Simulation summary

| compound | symmetry | case | functional | remark | ΔHf [eV per atom] |
|---|---|---|---|---|---|
| Zr2Ti3Ge4 | P21/c, No. 14 | - | PET-OMat-S (machine-learned potential) | - | -0.83 |
| Rb2TeBr4I2 | I4/m, No. 87 | - | PET-MAD-S 1.6+D3(BJ) (machine-learned potential) | - | -1.31 |
| CsRbZn2P2 | P-3m1 | - | PET-OMAD-S (machine-learned potential) | - | -0.42 |
| Pb2GeBr6 | P-31m, No. 162 | - | vdW-DF3-opt1 | - | -1.04 |
| HfNbS2Te2 | P2/m | sheet, 1 layer | HSE06+D3(BJ) | doubtful: it includes the strain energy of another functional's geometry | -0.93 |
| Ag4In | I4/m | - | vdW-DF2 | - | 0.01 |
| ScAgZrS4 | Imma, No. 74 | - | PBEsol | - | -1.42 |
| HfTi3Zr8N4 | C2/m, No. 12 | - | PBEsol | - | -1.03 |
| Co8Fe4Si3Ge | P4/mmm | - | r²SCAN | - | -0.30 |
| SrPbPt2F12 | R-3m, No. 166 | - | r²SCAN | - | -2.30 |
| Lu4Sc2IrO12 | P1, No. 1 | - | MACE-MPA-0+D3(BJ) (machine-learned potential) | - | -3.26 |
| Ba4SrCa2 | R-3m, No. 166 | - | LDA | doubtful: it includes the strain energy of another functional's geometry | 0.06 |